First-principles data

| Crystal | Space group | Case | Theory | Remark | Result |
|---|---|---|---|---|---|
| clean W(110) | - | reaction [C2H3O2]* + Ru(tmm)(CO)3 → [C2H3O2]Ru(tmm)(CO)2* + CO (Ru(tmm)(CO)3 = tricarbonyl(trimethylenemethane)ruthenium) at a full inhibitor layer of acetic acid (bound by AcOH → C2H3O2* + ½ H2; 7.4 per nm²), 1.48 nm² cell, gas at 10 Pa | transition-state theory on optB88-vdW//r2SCAN+rVV10 | not checked against measurements; an unconfirmed saddle; with estimated vibrations | log10 of the net turnover frequency in s⁻¹ at 150 °C, neglecting competing reactions -15.6; log10 of the net turnover frequency in s⁻¹ at 250 °C, neglecting competing reactions -13.2; log10 of the net turnover frequency in s⁻¹ at 350 °C, neglecting competing reactions -11.6 |
| reaction Ru(C6H6)(chd)* + O* → Ru(cyclo[CH2CHCHCHCHCH])(C6H6)* + OH* on Ru(10-15) | - | chd: 1,3-cyclohexadiene | harmonic transition-state theory on r2SCAN+rVV10//rev-vdW-DF2 | the same calculation in rev-vdW-DF2 missed its lab check on barriers | log10 of the forward rate constant in site⁻¹ s⁻¹ at 200 °C and unit coverages -10.6; log10 of the forward rate constant in site⁻¹ s⁻¹ at 300 °C and unit coverages -6.5; log10 of the forward rate constant in site⁻¹ s⁻¹ at 400 °C and unit coverages -3.5; log₁₀(k_−1/s⁻¹), reverse step, per site with θ = 1 for each reacting adsorbate, T = 300 °C -21.2 |
| wurtzite-type Al0.75Sc0.25N with yttrium substituted on 8.33% of the cation sites | - | (0001) film at -3% biaxial strain, one quasi-random Al32Sc12Y4N48 cell, lowest unconstrained path found for polarization reversal in 48 formula units | r2SCAN | not checked against measurements | ΔE_sw (switching barrier) 65.9 meV per formula unit |
| AlI/Mo(111) adsorption system | - | - | detailed balance with unit sticking on RPBE//rev-vdW-DF2 | the same calculation in rev-vdW-DF2 missed its lab check on binding energies | log10 k_des (s⁻¹) at 200 °C -18.0; log10 k_des (s⁻¹) at 300 °C -12.0; log10 k_des (s⁻¹) at 400 °C -7.9 |
| Si-doped Ge (Fd-3m, 6.8×10²⁰ cm⁻³, 1.56 at.% substitutional Si) | - | periodic array of neutral dopants, at the undoped r2SCAN lattice, no spin-orbit coupling, conduction band edge taken at L | r2SCAN | not checked against measurements | number of itinerant carriers in the host bands per dopant 0.00 |
| gas-phase electron-impact dissociative ionization e + CCl3Br → CCl2Br⁺ + Cl + 2e | - | - | ωB97M-V//ωB97X-D3(BJ) | - | thermochemical threshold at 0 K 10.84 eV |
| β-Si3N4(0001) with 6.0 OH/nm² and 6.0 NH/nm² | - | reaction N-H* + butanal → N-(butanal·H)*, 1.50 nm² cell, gas at 10 Pa | transition-state theory on HSE06-D3(BJ)//r2SCAN+rVV10 | r2SCAN+rVV10 missed its lab check on sticking probabilities; a lower path may exist; the product can fall back, so it assumes a further step that takes 1 s; the slab has a lower form; with estimated vibrations | log10 of the net turnover frequency in s⁻¹ at 150 °C, neglecting competing reactions -25.3; log10 of the net turnover frequency in s⁻¹ at 250 °C, neglecting competing reactions -23.3; log10 of the net turnover frequency in s⁻¹ at 350 °C, neglecting competing reactions -21.9; log10 of the net turnover frequency in s⁻¹ at 450 °C, neglecting competing reactions -20.8 |
| ligand loss from Al(N(CH3)2)2F* to give Al(N(CH3)2)F* and N(CH3)2* on aluminum/cobalt-terminated CoAl(110) | - | - | RPBE//rev-vdW-DF2 | the barrier may be far too high, as the path may not begin at the reactant's lowest pose | reaction barrier measured from the adsorbed reactant 0.81 eV; energy of the activated complex relative to the reactant in the gas phase -0.25 eV |
| the gas-phase dissociative ionization e⁻ + SiEt2Cl → SiEtCl + C2H5⁺ + 2 e⁻ | - | - | PBE0-D3(BJ)//ωB97X-D3(BJ) | not checked against measurements | thermochemical threshold at 0 K 10.51 eV |
| pristine TiN(100) | - | reaction [C4H9S]* + Ru(dmbd)(CO)3 → [C4H9S]Ru(dmbd)(CO)2* + CO (Ru(dmbd)(CO)3 = tricarbonyl(2,3-dimethylbutadiene)ruthenium) at a full inhibitor layer of butanethiol (bound by BuSH → C4H9S* + ½ H2; 5.6 per nm²), less one molecule per cell,, 1.78 nm² cell | r2SCAN+rVV10 | not checked against measurements; a spectator ligand has slipped on or left its metal; the reference layer relaxed to a lower form | reaction energy from the separated reactants to the adsorbed products 1.97 eV |
| a-TiO2 with an OH site density of 4.1 sites/nm² | - | reaction O-H* + MoOCl4 → O-MoOCl3* + HCl, 1.46 nm² cell, gas at 10 Pa | transition-state theory on rev-vdW-DF2//r2SCAN+rVV10 | this method missed its lab check on sticking probabilities; a lower path may exist; one patch of a glass that a learned potential made; with estimated vibrations | log10 of the net turnover frequency in s⁻¹ at 150 °C, neglecting competing reactions 4.0; log10 of the net turnover frequency in s⁻¹ at 250 °C, neglecting competing reactions 3.3; log10 of the net turnover frequency in s⁻¹ at 350 °C, neglecting competing reactions 2.6; log10 of the net turnover frequency in s⁻¹ at 450 °C, neglecting competing reactions 2.1 |
| fluorinated wurtzite ZnO(10-10), with 11.9 F per nm² | - | ligand transfer F* + TiCl4 → Cl* + TiFCl3, which hands Cl to a top Zn atom (originally bonded to 4 F and 1 O; already with 1 Cl in place of as many F), 1.34 nm² cell | ωB97M-V//r2SCAN+rVV10 | not checked against measurements; the surface is metastable, as it has a lower form | adsorption energy E_ads prior to reaction, with negative values for exothermic adsorption -0.69 eV; reaction energy from the separated reactants to the separated products -0.68 eV; reaction energy before product desorption, relative to the separated reactants -1.52 eV; reaction energy of the product desorption step 0.84 eV |
| InGaZnO4 in the amorphous phase | - | O atom (neighbours Ga at 1.89 Å (which has 4 O), Ga at 2.05 Å (5 O), In at 2.32 Å (5 O), In at 2.35 Å (5 O); 2.8 Å from the defect) at an O vacancy (charge 0; the missing O was bonded to 3 In and 1 Zn; nearest metals Zn at 1.6 Å, In at 1.6 Å, In at 2.3 Å, In at 2.5 Å and Ga at 3.6 Å) | r2SCAN | such values missed their lab check; a learned potential made the glass | ¹⁷O quadrupole coupling C_Q (eQV_zz/h) 2.44 MHz; η (EFG) 0.70 |
| regular In–O bond near the interface between amorphous InGaZn4O7 and amorphous Al2O3 on top of it | - | 2.0 Å into the amorphous InGaZn4O7 from interface 2, total charge 0, reaction: among the atoms of In-O + HF, a step that breaks In-O, Zn-F, Zn-O, Zn-O, O-H and Al-O and forms In-F, Zn-O, Zn-O, Zn-F, O-Al, Al-O and O-H | r2SCAN | one path at one site in one model; a more direct path may be much lower; only H's modes are counted; not checked against measurements | vibrational zero-point term in the forward activation barrier for ¹H -0.069 eV; ZPE correction to the forward barrier (D) -0.049 eV; zero-point contribution to the barrier of the back reaction with hydrogen -0.079 eV; ΔZPE‡_rev (D) -0.056 eV; ΔZPE of reaction for H 0.010 eV; zero-point vibrational energy (ZPVE) correction to the energy of reaction, deuterium case 0.007 eV |
| wet-chemical oxidation of the Ge-H bond in GeH(GeH3)2-H (cluster model for Ge) with an aqueous H2O2 solution | - | 3 further explicit waters, etchant at 1 mol/L, one-step oxidation | ωB97M-V/SMD//B3LYP-D4 | this method missed its lab check; the change with temperature is unreliable; B3LYP-D4 and ωB97M-V disagree, so the saddle may be misplaced; probably too high, as this functional overestimates saddles with a long O-O bond; ωB97M-V's barriers for Ge and SiGe are far above those from measured etch rates | Gibbs free energy of activation ΔG‡ at 80 °C for the greatest climb from the reactants or any previously reached minimum 169.2 kJ mol⁻¹; log10 of the pseudo-first-order Eyring rate constant per bond in s⁻¹ at 80 °C and 1 mol/L etchant -12.2 |
| a Si dangling bond (backed by three O) with added H near the interface of SiO2 on the polar faces of 4H-SiC | - | 4.6 Å into the amorphous SiO2 from interface 1, the Si face, (0001), of 4H-SiC against SiO2 | r2SCAN | one site in one model; a lower structure may be missing; the same calculation in HSE06 missed its lab check | ΔE_r for passivation at E_F = (E_c + E_v)/2 of 4H-SiC (atoms exchanged with H2 molecules, negative = exothermic) -1.73 eV |
| amorphous SiO2 with 4.1 OH per nm² | - | etch step (*O)2SiCl2 + HCl(g) → (*O)SiCl3 + *OH (HCl breaking the Si-O back bond; once the site has reacted with 1 HCl), at the Si that starts bonded to O at 1.60, O at 1.61, Cl at 2.03 and Cl at 2.04 Å, whose 1.61 Å bond breaks, 1.45 nm² cell | RPBE//r2SCAN+rVV10 | r2SCAN+rVV10 missed its lab check on barriers; one patch of a glass that a learned potential made; one site of one small amorphous model; the surface is metastable, as it has a lower form | activation energy from the adsorbed state 1.50 eV; transition state energy E_TS referenced to the free reactants 1.49 eV; reverse barrier 1.56 eV |
| SiH3(NMe2) adsorbed on chlorinated monoclinic HfO2(-111), with 2.3 terminal Cl and 6.9 bridging Cl per nm² | - | coverage 0.76 per nm², intact | rev-vdW-DF2//r2SCAN+rVV10 | not checked against measurements | adsorption energy, negative when adsorption is favourable -0.40 eV |
| one Hf atom on free-standing monolayer 1T-SnS2 with two S vacancies, one in each face and as close as they can be | - | where it lands | r2SCAN+rVV10 | this method missed its lab check | d_⊥ from the sheet mid-plane 1.43 Å |
| gaseous Ta(NtBu)H3⁺ | - | doublet, rearranged, cation of: (tert-butylimido)trihydridotantalum | ωB97X-D3(BJ) | - | zero-point energy 4.114 eV |
| clean Cu(111) | - | reaction Ru(tmm)(CO)3 → Ru(tmm)(CO)2* + CO* (Ru(tmm)(CO)3 = tricarbonyl(trimethylenemethane)ruthenium) at a full inhibitor layer of methanesulfonic acid (bound by MeSO3H → CH3SO3* + ½ H2; 5.4 per nm²), less one molecule per cell,, 1.48 nm² cell | rev-vdW-DF2//r2SCAN+rVV10 | not checked against measurements; the inhibitors move aside, over an unknown barrier; the reference layer relaxed to a lower form | reaction energy from the separated reactants to the adsorbed products 0.57 eV |
| a free-standing (-111) film of 6 cation layers cut from monoclinic (P21/c) Hf0.5Zr0.5O2 | - | Hf and Zr in alternate planes, bare, doped with 2 N for O and 1 O vacancy per 44 Å² cell, dopants in the second cation layer | r2SCAN+rVV10 | this method missed its lab check; includes a move of the O vacancy to the surface | ΔE_seg referenced to the centre of the slab (negative favours segregation) -0.492 eV per N |
| non-crystalline In–Ga–Zn oxide with [In]:[Ga]:[Zn] = 1:1:4 | - | H on metal at an O vacancy holding one H (charge +1) | r2SCAN | such values missed their lab check, which had only other elements; a learned potential made the glass; some sites include a lasting rearrangement of the glass | avg. absolute ²H QCC (C_Q, 12 sites) 0.050 MHz; min. absolute ²H QCC (C_Q, 12 sites) 0.035 MHz; maximum magnitude of the ²H quadrupolar coupling constant C_Q over 12 sites 0.096 MHz; site-to-site variation in the absolute ²H quadrupole coupling constant C_Q (1σ, 12 sites) 0.017 MHz |
| amorphous oxide of In and Zn in the atomic ratio 1:5 | - | O atom (bonded to 1 In and 3 Zn; 3.89 Å from the defect) at interstitial H (charge -1; as a hydroxyl; nearest metals Zn at 2.4 Å, Zn at 2.4 Å, Zn at 2.6 Å, Zn at 2.8 Å and Zn at 2.9 Å) | HSE06 on r2SCAN geometries | such values missed their lab check; a learned potential made the glass; it may ionize in a larger cell; metals trap two of the electrons, and in HSE06 such forms are almost never as stable as charge +1; includes a lasting rearrangement of the glass | ¹⁷O quadrupole coupling C_Q (eQV_zz/h) 5.81 MHz |
| Si(100)-(2×1):Cl with one Cl on each dimer atom | - | etch step (*Si)2(*SiCl)Si• + BCl3(g) → (*Si)2(*SiCl)SiCl + BCl2(g) (the dangling bond taking Cl from BCl3), 1.18 nm² cell | r2SCAN+rVV10 | - | zero-point energy correction to the activation barrier, relative to the adsorbed state -0.03 eV; difference in zero-point vibrational energy between the transition state and the separated reactants -0.03 eV; zero-point correction to the adsorption energy before reaction 0.01 eV; ZPVE correction to ΔE_rxn (separated products relative to separated reactants) -0.04 eV |
| Pd(111) with one top-layer Pd atom replaced by Ti | - | - | rev-vdW-DF2 | - | height of Ti relative to the top atomic plane of the clean surface -0.24 Å; off-site displacement of Ti 0.24 Å; distance between Ti and the closest Pd atom 2.55 Å; q_Bader(Ti) 1.43 e; largest atomic displacement in the host lattice 0.06 Å |
| amorphous oxide of In and Ga in the atomic ratio 1:5 | - | O atom (bonded to 1 In and 2 Ga; 3.88 Å from the defect) at interstitial H (charge -1; as a hydroxyl; nearest metals Ga at 2.5 Å, In at 2.6 Å, Ga at 2.7 Å, Ga at 3.0 Å and Ga at 3.1 Å) | HSE06 on r2SCAN geometries | such values missed their lab check; a learned potential made the glass; metals trap two of the electrons, and in HSE06 such forms are almost never as stable as charge +1 | ¹⁷O quadrupole coupling C_Q (eQV_zz/h) 6.39 MHz |
| wurtzite GaN | P63mc | Al on Ga's site next to a vacancy of Ga, charge -2, spin 1/2, about C1 symmetry, nucleus: N with 4 Ga at 1.94 to 1.96 Å, 2.97 Å from the atom with the most spin | HSE06 | - | isotropic ¹⁴N hfcc 4.90 MHz; ¹⁴N dipolar HFCC A_dip (A∥ = A_iso + 2A_dip) 2.03 MHz; ¹⁴N quadrupole coupling constant e²qQ/h -0.05 MHz; Voronoi atomic spin population ρ 0.035 electrons; integrated s spin density inside the atomic PAW sphere 0.002 electrons; l = 1 component of the spin population in the atom's PAW sphere 0.026 electrons |
| SiH3Br adsorbed on Si-terminated NbSi2(10-12) | - | - | r2SCAN+rVV10//rev-vdW-DF2 | the same calculation in rev-vdW-DF2 missed its lab check on binding energies | ΔG_ads (harmonic approximation, 200 °C, 10 Pa) 0.20 eV; ΔG_ads (harmonic approximation, 300 °C, 10 Pa) 0.46 eV; ΔG_ads (harmonic approximation, 400 °C, 10 Pa) 0.71 eV |
| N on O's site in amorphous In-Zn oxide (In:Zn = 1:1) | - | at an O site originally bonded to Zn at 1.95 Å, In at 2.05 Å, In at 2.11 Å | HSE06 | a learned potential made the glass; not checked against measurements, and a related check on crystals missed; one site in one model | O vacancy filling energy relative to ½N2 (q = 0 empty, q = -1 filled, E_F at the CBM, negative if exothermic) 1.00 eV; O vacancy filling energy relative to ½N2 (q = +2 empty, q = -1 filled, E_F at the CBM, negative if exothermic) 1.06 eV |
| rutile SnO2 | #136 | substitutional Sb on the Sn site (Sb_Sn) | r2SCAN | - | Bader charge of the Sb atom in charge state +1 3.10 e |
| fluorite CaF2 | - | F self-interstitial (F_i), charge -1 | r2SCAN | - | atoms-in-molecules (AIM) charge of one fluorine atom 0.0 Å from the defect's center -0.84 e; average Bader charge of 8 F atoms 2.5 Å from the defect center -0.84 e; average Bader charge of 6 Ca atoms 2.6 Å from the defect center 1.70 e; atoms-in-molecules (AIM) charge of one fluorine atom 4.5 Å from the defect's center -0.85 e |